DFT results

compound  system  method  remark  isotropic ¹¹B hyperfine coupling constant [MHz]  ¹¹B anisotropic hyperfine constant b (A∥ = a + 2b) [MHz]
cubic BN  complex formed by substitutional carbon on the nitrogen site and a nitrogen-site vacancy, charge +1, spin 1/2, about Cs symmetry, nucleus: B with 3 N at 1.50 Å, with the most spin  HSE  in a test radical the isotropic part was over 25% off the all-electron value  24.6  13.3